Simulation summary

Calculations on In₂TeCl₆ (Fm-3m) (gap: HSE06, wavelength: 589, thickness: 500) with r2SCAN+rVV10 with independent particles and HSE06's gap yield an ε∞ (IPA) of 5.16.
With anisotropic Eliashberg theory in PBEsol, we obtain for Mg₂TlGa (Fm-3m) a superconducting transition temperature from anisotropic Eliashberg theory of 2.3 K.